When the Nb₂RhAl₃(101̄0) surface (P6₃/mmc, #194) (Nb₂Al termination above 2 Al) is calculated with r²SCAN, the tensile surface stress averaged over directions is 0.4 N/m.
When a defect pair of an Y substitutional on Zr and a W substitutional on Hf in ordered Hf₀.₅Zr₀.₅O₂ (Pc, #7) (an ordered alloy) is calculated with PBE0 (remark: some electrons of W_Hf–Y_Zr(-4) may be the host's own; some electrons of W_Hf(-3) may be the host's own), the binding energy (positive if they attract) (W_Hf(-3) + Y_Zr(-1) → W_Hf–Y_Zr(-4)) is -0.31 eV.
When the (101) surface of Ba2ZnSe3 (Pnma) (ending in Ba over 2 Se and Se, from the bulk band edges) is calculated with r2SCAN+rVV10, the electron affinity is 1.48 eV.
When a Zr substitutional on La in La₂Ag₂O₂TeSe (P4mm, #99) (site 1b at 0.5 0.5 0.6) is calculated with r2SCAN with HSE06 band edges, the unpaired electrons (charge +1) is 0.00 and the unpaired electrons (charge 0) is 1.
We ran r2SCAN+rVV10 with HSE06 band edges on a Sm substitutional on Mg in chalcopyrite MgSnAs₂ (in the growth that favours it most) and found that its formation energy with Fermi level in mid gap is 1.70 eV.
We ran r2SCAN with HSE06 band edges on an As substitutional on Si in HP2-SiS₂ (P2₁/c, #14) (site 4e at 0.2 0.13 0.66) and found that its transition level above valence band (+1/0) is 1.69 eV, its transition level below conduction band (+1/0) is 2.17 eV, its transition level above valence band (0/-1) is 2.13 eV and its transition level below conduction band (0/-1) is 1.73 eV.
When an O vacancy in Hf₂ON₂ (I4/mmm, #139) is calculated with r2SCAN with HSE06 band edges (remark: further charges may be stable), the unpaired electrons (charge +1) is 1 and the unpaired electrons (charge 0) is 0.00.
When a Ge-on-Zr antisite defect in Zr₃GeO₈ (I4̄2m, #121) (site 4d at 0 0.5 0.25) is calculated with HSE06 (remark: further charges may be stable), the transition level above valence band (+3/0) is 0.78 eV, the transition level below conduction band (+3/0) is 4.94 eV, the transition level above valence band (0/-2) is 4.36 eV and the transition level below conduction band (0/-2) is 1.36 eV.
We ran r2SCAN with HSE06 band edges on a Eu substitutional on Zn in MgZn₂S₃ (Imm2, #44) and found that its zero phonon line (electron capture at charge +1) is 2.62 eV, its relaxation energy (electron capture at charge +1) is 0.24 eV, its mean phonon energy (electron capture at charge +1) is 37 meV, its lower bound on the Huang Rhys factor (electron capture at charge +1) is 6.5, its classical barrier to nonradiative capture (electron capture at charge +1) is 5.82 eV and its emission peak if radiative (electron capture at charge +1) is 2.37 eV.
When S vacancy in AgCuCdSiS4 (I-4) is calculated with DD-RSH-CAM, the transition level above valence band (+2/0) is 0.77 eV, the transition level below conduction band (+2/0) is 1.94 eV, the transition level above valence band (0/-1) is 2.39 eV and the transition level below conduction band (0/-1) is 0.32 eV.
We ran r²SCAN on the Sn₅O₂(PO₄)₂(110) surface (P1̄, #2) (O termination above Sn, from the bulk band edges) and found that its ionization potential is 5.66 eV.
We ran r²SCAN on the olivine-type Na₂ZnCl₄(100) surface (Na termination above 2 Cl, from the bulk band edges) and found that its electron affinity is 1.86 eV.
We ran r2SCAN with HSE06 band edges on a native Sn interstitial in Sr₆SnO₈ (Fm3̄m, #225) (remark: further charges may be stable) and found that its zero phonon line (electron capture at charge +3) is 2.31 eV, its relaxation energy (electron capture at charge +3) is 0.93 eV, its mean phonon energy (electron capture at charge +3) is 50 meV, its lower bound on the Huang Rhys factor (electron capture at charge +3) is 18.5, its classical barrier to nonradiative capture (electron capture at charge +3) is 0.51 eV and its emission peak if radiative (electron capture at charge +3) is 1.38 eV.
We ran r2SCAN with HSE06 band edges on a S substitutional on As in CaGa₂As₂ (R3̄m, #166) (in the growth that favours it most) and found that its formation energy with Fermi level in mid gap is 2.15 eV.
We ran r2SCAN+rVV10 with HSE06 band edges on a F substitutional on S in InSbS (C2/m, #12) (in the growth that favours it most) (remark: further charges may be stable) and found that its formation energy with Fermi level in mid gap is 1.15 eV.
When the Gd₂W₄O₁₅(011) surface (P2₁/c, #14) (O termination above 2 O, from the bulk band edges) is calculated with r²SCAN, the electron affinity is 3.76 eV.